According to PBEsol+D3(BJ), orthorhombic SnCl3Br (space group Pmn2_1, orthorhombic) (pressure: 2 GPa) has an effective mass of electrons of 0.62 m₀. According to DFT (LDA), monoclinic Cs2U2O7 (cesium diuranate) (space group C2/m, monoclinic) ((001)-plane biaxial strain: +0.75%) has a calculated bandgap energy of 1.54 eV.